1. bimolecular oxidative-addition reaction between RhCl(PF3)(g) and SiH4(g) producing RhH(SiH3)Cl(PF3)(g): transition-state theory with Eckart tunneling on PBE0-D3(BJ)//ωB97X-D3(BJ) (remark: the same calculation in ωB97M-V missed its lab check on rates; needs a change of spin, so may be far slower; may be far slower at low pressure; a path in another spin may be far faster) log10 k_HPL (triplet pathway, T = 100 °C, k in cm³/molecule/s) -17.9, log10 k_HPL (triplet pathway, T = 200 °C, k in cm³/molecule/s) -16.7, log10 k_HPL (triplet pathway, T = 300 °C, k in cm³/molecule/s) -15.9, log10 k_HPL (triplet pathway, T = 400 °C, k in cm³/molecule/s) -15.3
2. gas-phase reaction Ru(chd)(CO)2 + C6H5OH → RuH(OC6H5)(chd)(CO)2, second reactant: a molecular model of a phenolic hydroxyl; surface modeled: an oxidised carbon mask, or a resist; chd: 1,3-cyclohexadiene: transition-state theory with Eckart tunneling on ωB97M-V//ωB97X-D3(BJ) (remark: not checked against measurements) log₁₀ of the second-order rate constant (cm³ molecule⁻¹ s⁻¹) in the infinite-pressure limit at 100 °C -26.0, log₁₀ of the second-order rate constant (cm³ molecule⁻¹ s⁻¹) in the infinite-pressure limit at 200 °C -24.0, log₁₀ of the second-order rate constant (cm³ molecule⁻¹ s⁻¹) in the infinite-pressure limit at 300 °C -22.7, log₁₀ of the second-order rate constant (cm³ molecule⁻¹ s⁻¹) in the infinite-pressure limit at 400 °C -21.7
3. gas-phase reaction Rh(CH2CHCH2)3 + CH3OH → Rh(CH2CHCH2)2(CH3O) + CH3CHCH2: transition-state theory with Eckart tunneling on PW6B95-D3(BJ)//ωB97X-D3(BJ) (remark: the same calculation in ωB97M-V missed its lab check on rates) log₁₀ of the second-order rate constant (cm³ molecule⁻¹ s⁻¹) in the infinite-pressure limit at 100 °C -23.1, log₁₀ of the second-order rate constant (cm³ molecule⁻¹ s⁻¹) in the infinite-pressure limit at 200 °C -21.4, log₁₀ of the second-order rate constant (cm³ molecule⁻¹ s⁻¹) in the infinite-pressure limit at 300 °C -20.2, log₁₀ of the second-order rate constant (cm³ molecule⁻¹ s⁻¹) in the infinite-pressure limit at 400 °C -19.4
4. gas-phase reaction SiCl3(CH2CH2CH3) + Si(OOH)(OSiH3)3 → Si(OSiH3)3(OOSiCl2(CH2CH2CH3)) + HCl, second reactant: a molecular model of a hydroperoxide; surface modeled: silica: transition-state theory with Eckart tunneling on ωB97M-V//ωB97X-D3(BJ) (remark: not checked against measurements) log₁₀ of the second-order rate constant (cm³ molecule⁻¹ s⁻¹) in the infinite-pressure limit at 100 °C -29.2, log₁₀ of the second-order rate constant (cm³ molecule⁻¹ s⁻¹) in the infinite-pressure limit at 200 °C -26.8, log₁₀ of the second-order rate constant (cm³ molecule⁻¹ s⁻¹) in the infinite-pressure limit at 300 °C -25.2, log₁₀ of the second-order rate constant (cm³ molecule⁻¹ s⁻¹) in the infinite-pressure limit at 400 °C -24.0
5. gas-phase reaction Ru(cymene) + Si(OH)4 → RuH(OSi(OH)3)(cymene), second reactant: a molecular model of a silanol, in a model with no Si-H; surface modeled: silica; cymene: p-cymene: transition-state theory with Eckart tunneling on ωB97M-V//ωB97X-D3(BJ) (ωB97X-V for some structures) (remark: not checked against measurements; another of the model's groups binds in the highest saddle, which may lie too low; needs a change of spin, so may be far slower; overstated, as the saddle lies below the reactants) log10(k∞/cm³ molecule⁻¹ s⁻¹) at 100 °C on the singlet surface -13.0, log10(k∞/cm³ molecule⁻¹ s⁻¹) at 200 °C on the singlet surface -13.9, log10(k∞/cm³ molecule⁻¹ s⁻¹) at 300 °C on the singlet surface -14.5, log10(k∞/cm³ molecule⁻¹ s⁻¹) at 400 °C on the singlet surface -14.9
6. gas-phase reaction HfI4 + B(OH)(OSiH3)2 → Hf(OB(OSiH3)2)I3 + HI, second reactant: a molecular model of boron's hydroxyl; surface modeled: silica: transition-state theory with Eckart tunneling on PW6B95-D3(BJ)//ωB97X-D3(BJ) (remark: not checked against measurements; another of the model's groups binds in the highest saddle, which may lie too low) log₁₀ of the second-order rate constant (cm³ molecule⁻¹ s⁻¹) in the infinite-pressure limit at 100 °C -16.3, log₁₀ of the second-order rate constant (cm³ molecule⁻¹ s⁻¹) in the infinite-pressure limit at 200 °C -16.2, log₁₀ of the second-order rate constant (cm³ molecule⁻¹ s⁻¹) in the infinite-pressure limit at 300 °C -16.1, log₁₀ of the second-order rate constant (cm³ molecule⁻¹ s⁻¹) in the infinite-pressure limit at 400 °C -15.9
7. ligand-exchange pathway from SiCl(CH3)3 + AlH3 to SiHCl(CH3)2 + AlH2(CH3) in the gas phase: transition-state theory with Eckart tunneling on r2SCAN-D4//ωB97X-D3(BJ) (remark: not checked against measurements) log₁₀ of the second-order rate constant (cm³ molecule⁻¹ s⁻¹) in the infinite-pressure limit at 100 °C -25.1, log₁₀ of the second-order rate constant (cm³ molecule⁻¹ s⁻¹) in the infinite-pressure limit at 200 °C -22.8, log₁₀ of the second-order rate constant (cm³ molecule⁻¹ s⁻¹) in the infinite-pressure limit at 300 °C -21.2, log₁₀ of the second-order rate constant (cm³ molecule⁻¹ s⁻¹) in the infinite-pressure limit at 400 °C -20.1
8. ligand-exchange pathway from InCl3 + Al(C2H5)3 to In(C2H5)Cl2 + Al(C2H5)2Cl in the gas phase: transition-state theory with Eckart tunneling on PBE0-D3(BJ)//ωB97X-D3(BJ) (remark: not checked against measurements; in ωB97M-V at 300 °C it's limited by collisions, so only an upper bound; part of the path wasn't followed, so the barrier may be higher; overstated, as the saddle lies below the reactants) log₁₀ of the second-order rate constant (cm³ molecule⁻¹ s⁻¹) in the infinite-pressure limit at 100 °C -9.6, log₁₀ of the second-order rate constant (cm³ molecule⁻¹ s⁻¹) in the infinite-pressure limit at 200 °C -9.5, log₁₀ of the second-order rate constant (cm³ molecule⁻¹ s⁻¹) in the infinite-pressure limit at 300 °C -9.5, log₁₀ of the second-order rate constant (cm³ molecule⁻¹ s⁻¹) in the infinite-pressure limit at 400 °C -9.5
9. gas-phase ligand exchange InCp + Al(CH3)3 → In(CH3) + Al(CH3)2Cp: transition-state theory with Eckart tunneling on PW6B95-D3(BJ)//ωB97X-D3(BJ) (remark: not checked against measurements; a lower saddle may exist) log₁₀ of the second-order rate constant (cm³ molecule⁻¹ s⁻¹) in the infinite-pressure limit at 100 °C -26.4, log₁₀ of the second-order rate constant (cm³ molecule⁻¹ s⁻¹) in the infinite-pressure limit at 200 °C -23.8, log₁₀ of the second-order rate constant (cm³ molecule⁻¹ s⁻¹) in the infinite-pressure limit at 300 °C -22.1, log₁₀ of the second-order rate constant (cm³ molecule⁻¹ s⁻¹) in the infinite-pressure limit at 400 °C -20.9
10. gas-phase reaction RuO4 + B(OH)(OSiH3)2 → RuO3(OB(OSiH3)2)(OH), second reactant: a molecular model of boron's hydroxyl; surface modeled: silica: transition-state theory with Eckart tunneling on ωB97M-V//ωB97X-D3(BJ) (remark: not checked against measurements) log₁₀ of the second-order rate constant (cm³ molecule⁻¹ s⁻¹) in the infinite-pressure limit at 100 °C -31.9, log₁₀ of the second-order rate constant (cm³ molecule⁻¹ s⁻¹) in the infinite-pressure limit at 200 °C -28.3, log₁₀ of the second-order rate constant (cm³ molecule⁻¹ s⁻¹) in the infinite-pressure limit at 300 °C -25.8, log₁₀ of the second-order rate constant (cm³ molecule⁻¹ s⁻¹) in the infinite-pressure limit at 400 °C -24.1
11. ligand-exchange pathway from HfI4 + SiH2Cl2 to HfClI3 + SiH2ClI in the gas phase: transition-state theory with Eckart tunneling on ωB97M-V//ωB97X-D3(BJ) (remark: not checked against measurements) log₁₀ of the second-order rate constant (cm³ molecule⁻¹ s⁻¹) in the infinite-pressure limit at 100 °C -26.1, log₁₀ of the second-order rate constant (cm³ molecule⁻¹ s⁻¹) in the infinite-pressure limit at 200 °C -23.7, log₁₀ of the second-order rate constant (cm³ molecule⁻¹ s⁻¹) in the infinite-pressure limit at 300 °C -22.0, log₁₀ of the second-order rate constant (cm³ molecule⁻¹ s⁻¹) in the infinite-pressure limit at 400 °C -20.9
12. the gas-phase reaction Hf(N(CH3)2)3Cp + SiH3OH → Hf(N(CH3)2)2(OSiH3)Cp + HN(CH3)2, second reactant: a molecular model of a lone silanol, in its smallest model; surface modeled: silica: transition-state theory with Eckart tunneling on PW6B95-D3(BJ)//ωB97X-D3(BJ) (remark: not checked against measurements; overstated, as the saddle lies below the reactants) log₁₀ of the second-order rate constant (cm³ molecule⁻¹ s⁻¹) in the infinite-pressure limit at 100 °C -12.9, log₁₀ of the second-order rate constant (cm³ molecule⁻¹ s⁻¹) in the infinite-pressure limit at 200 °C -13.6, log₁₀ of the second-order rate constant (cm³ molecule⁻¹ s⁻¹) in the infinite-pressure limit at 300 °C -14.0, log₁₀ of the second-order rate constant (cm³ molecule⁻¹ s⁻¹) in the infinite-pressure limit at 400 °C -14.2